Q: What does DFT-PBEsol give for Hf2ZrTiGe4O16 (space group Pmm2)?
A: The E_mix (ref. HfTiGe2O8 and HfZrGe2O8, both Imm2) is 5.121 meV per atom and the reciprocal of the direction-averaged inverse hole effective mass is 1.716 m_e.

Task: estimate the MS0 result for Ga incorporated on the Pd sublattice in A15 PdV3 (12.5% Ga).
Answer: DOS within ~0.4 eV of E_F 1.068 states/eV per atom

Task: estimate the SOGGA result for a neutral Sn-on-Au antisite (10-fold site) in tetragonal SnCu2Au2 (space group #107) (25-atom cell, from the pure elements) (remark: doubtful: it includes the strain energy of another functional's geometry).
Answer: formation energy E_f 0.00 eV

Q: What does DFT-PBEsol give for a (100) film of LaVO3 (about 8 Å thick) (remark: not the ground state)?
A: The electron work function is 3.32 eV.

Task: estimate the DFT (LDA) result for Hg incorporated on the Cu sublattice (site 1 of 2) in famatinite Cu3SbS4 (space group #121) (1 in 12).
Answer: DOS within ~0.4 eV of E_F 0.291 states/eV per atom

Task: estimate the hybrid DFT (HSE06) result for rhombohedral potassium tribromide(11-20) (space group #166) (10.6 Å film).
Answer: calculated VBM–CBM gap 3.16 eV

Q: What does mBEEF give for a (010)-oriented slab of AgAu5Sc6 (about 7 Å thick ({110} on the underlying cubic axes), with Cu for the outermost Au)?
A: The calculated VBM–CBM gap is 0.00 eV.

Q: What does DFT (r2SCAN) give for N substituting for O in Ag2PdO2 (space group Immm) (7.14% N)?
A: The unit-cell parameter a is 3.018 Å, the lattice parameter b is 4.533 Å, the c is 9.938 Å, the average bond length at the dopant site (4 nearest neighbors) is 2.078 Å and the relative change in volume per atom is -0.350 %.